DFT results

Task: estimate the r²SCAN result for substitutional fluorine on the nitrogen site (F_N) in GaN (in the q = +2 charge state).
Answer: Ga Bader charge (mean of 3 atoms, 2.2 Å from defect centre) 1.62 e, Bader charge of one Ga atom 2.3 Å from the defect center 1.61 e and N Bader charge (mean of 12 atoms, 3.2 Å from defect centre) -1.60 e

Q: What does r2SCAN on r2SCAN+rVV10 geometries give for a surface Ga atom (bonded to 4 O, and to N of the adsorbate; 2.0 Å below the adsorbate-free surface's top heavy atom) beside intact adsorbed Sn(NMe2)4 on bare a-InGaZnO4 surface (surface coverage 0.86 nm⁻²) (remark: one small patch, and a learned potential made the glass)?
A: The Bader effective charge of gallium in the ground state is 1.90 e and the Bader atomic charge q(Ga) in the core-hole final state, hole charge counted is 2.27 e.